Calculated properties

AM05 run on ZrSnS4 (space group Cmmm) finished: calculated band gap = 0.00 eV
HSE06@PBE run on polar orthorhombic zirconium(IV) oxide, (001) biaxial strain, ε = -1% finished: calculated band gap = 5.93 eV; vs experiment: ZrO2 (phase not stated): band gap = 5.8 eV (gate oxide)
PBE0 run on TlGaTi2S6 (space group Pmm2) finished: calculated band gap = 2.28 eV
r2SCAN meta-GGA run on Mn4GeS8 (space group F-43m) finished: calculated band gap = 0.00 eV
DFT (PBEsol) run on Co3Ni2Si10 (space group R-3m), (11-20) biaxial strain, ε = -4.5% finished: calculated band gap = 0.00 eV
RPBE run on MnP-type chromium(III) phosphide (space group Pnma) finished: calculated band gap = 0.00 eV
HSE06@PBE run on Sr2AgInO4 (space group P4/mmm) finished: calculated band gap = 2.43 eV
HSE06 hybrid DFT run on GeTiO3 (space group P4mm) finished: calculated band gap = 2.74 eV
DFT (PBE) run on NaCuCl2 (space group P4/mmm) finished: calculated band gap = 0.25 eV
DFT (PBE) run on Sb2Al3P2As3 (space group R3m) finished: calculated band gap = 0.00 eV
DFT (PBEsol) run on YGaAl2N4 (space group P-42m), shear strain of +3.6% between the [110] and [001] directions finished: calculated band gap = 1.80 eV
GW (G0W0 from PBE) run on HfTiZr2O8 (space group I-42m), +1.5% biaxial strain in the (001) plane finished: calculated band gap = 5.26 eV
rVV10 run on GaB3N2As2 (space group Pmm2), cell parameters taken from GaB3N2P2 finished: calculated band gap = 0.17 eV
mBJ run on NaInTe2 (space group I4/mcm) finished: calculated band gap = 1.24 eV
DFT-LDA run on Cd4S2SeTe (space group C2/m) finished: calculated band gap = 0.00 eV
RPBE run on CdZn3Te4 (space group Cm) finished: calculated band gap = 0.85 eV